PBE0-D3(BJ)/SMD//B3LYP-D4 with no outer waters run on the aqueous equilibrium [WO(O2)2(OH)2]²⁻ + H2O2 ⇌ [WO(O2)3]²⁻ + 2 H2O, ligand, in any protonation state: peroxide (remark: not checked against measurements, and ωB97M-V/SMD's mean absolute error on binding constants is 8.1 log units) finished: common logarithm of the reaction equilibrium constant at 25 °C = 5.9
PBE0-D3(BJ)/SMD//B3LYP-D4 with no outer waters run on formation of [VOF(OH)(H2O)3]⁺ from [VO2(H2O)4]⁺ and HF in aqueous solution with release of H2O (remark: not checked against measurements, and ωB97M-V/SMD's mean absolute error on binding constants is 8.1 log units) finished: common logarithm of the reaction equilibrium constant at 25 °C = 5.0
r2SCAN-D4/SMD//B3LYP-D4 with no outer waters run on reaction [CrO2F2(OH)]⁻ + HF ⇌ [CrO2F3]⁻ + H2O in aqueous solution (remark: not checked against measurements, and ωB97M-V/SMD's mean absolute error on binding constants is 8.1 log units) finished: common logarithm of the reaction equilibrium constant at 25 °C = 5.6
LC-ωPBE-D3(BJ)/SMD//B3LYP-D4 with no outer waters run on the aqueous equilibrium [TaO(OH)4(H2O)]⁻ + H2O2 ⇌ [Ta(O2)(OH)4(H2O)]⁻ + H2O, ligand, in any protonation state: peroxide (remark: not checked against measurements, and ωB97M-V/SMD's mean absolute error on binding constants is 8.1 log units) finished: common logarithm of the reaction equilibrium constant at 25 °C = 5.4
DLPNO-CCSD(T)/CBS//B3LYP-D4 plus ωB97M-V/SMD solvation with no outer waters run on reaction [TeO(OH)5]⁻ + H4SiO4 ⇌ [TeO(H3SiO4)(OH)4]⁻ + H2O in aqueous solution, ligand, in any protonation state: silicate (remark: not checked against measurements, and ωB97M-V/SMD's mean absolute error on binding constants is 8.1 log units) finished: common logarithm of the reaction equilibrium constant at 25 °C = 2.7
DLPNO-CCSD(T)/CBS//B3LYP-D4 plus ωB97M-V/SMD solvation with no outer waters run on binding of neutral C2H5NO2 to [WO2(OH)2(H2O)2] in water yielding [WO2(C2H4NO2)(OH)(H2O)] and 2 H2O, ligand, in any protonation state: acetohydroxamate (remark: not checked against measurements, and ωB97M-V/SMD's mean absolute error on binding constants is 8.1 log units) finished: common logarithm of the reaction equilibrium constant at 25 °C = 8.9
LC-ωPBE-D3(BJ)/SMD//B3LYP-D4 with no outer waters run on [MoO2(OH)2(H2O)](aq) + C4H6O5(aq) = [MoO2(C4H4O5)(H2O)2](aq) + H2O, ligand, in any protonation state: L-malate (remark: not checked against measurements, and ωB97M-V/SMD's mean absolute error on binding constants is 8.1 log units) finished: common logarithm of the reaction equilibrium constant at 25 °C = 1.9
LC-ωPBE-D3(BJ)/SMD//B3LYP-D4 with no outer waters run on aqueous equilibrium [TeO(OH)5]⁻ + C6H8O7 ⇌ [Te(C6H5O7)(OH)4]⁻ + 2 H2O, ligand, in any protonation state: citrate (remark: not checked against measurements, and ωB97M-V/SMD's mean absolute error on binding constants is 8.1 log units) finished: common logarithm of the reaction equilibrium constant at 25 °C = 7.8
ωB97M-V/SMD//B3LYP-D4 with 12 explicit outer waters run on [Si(OH)4](aq) + C3H6O3(aq) = [Si(C3H5O3)(OH)3](aq) + H2O, ligand, in any protonation state: L-lactate (remark: not checked against measurements, and ωB97M-V/SMD's mean absolute error on binding constants is 1.8 log units) finished: common logarithm of the reaction equilibrium constant at 25 °C = -2.5, standard reaction Gibbs energy at 25 °C = 14.1 kJ/mol
DLPNO-CCSD(T)/CBS//B3LYP-D4 plus ωB97M-V/SMD solvation with no outer waters run on [WO4]²⁻(aq) + C4H6O6(aq) ⇌ [WO2(C4H3O6)(OH)(H2O)]²⁻(aq), ligand, in any protonation state: L-tartrate (remark: not checked against measurements, and ωB97M-V/SMD's mean absolute error on binding constants is 8.1 log units) finished: common logarithm of the reaction equilibrium constant at 25 °C = 12.2
LC-ωPBE-D3(BJ)/SMD//B3LYP-D4 with no outer waters run on formation of [TiO(C2O4)(OH)2]²⁻ and 2 H2O from [TiO(OH)4]²⁻ and C2H2O4 in aqueous solution, ligand, in any protonation state: oxalate (remark: not checked against measurements, and ωB97M-V/SMD's mean absolute error on binding constants is 8.1 log units) finished: common logarithm of the reaction equilibrium constant at 25 °C = 28.8
r2SCAN-D4/SMD//B3LYP-D4 with 12 explicit outer waters run on reaction [Sb(HO2)2(OH)4]⁻ + H2O2 ⇌ [Sb(HO2)3(OH)3]⁻ + H2O in aqueous solution, ligand, in any protonation state: peroxide (remark: not checked against measurements, and ωB97M-V/SMD's mean absolute error on binding constants is 1.8 log units) finished: common logarithm of the reaction equilibrium constant at 25 °C = -1.0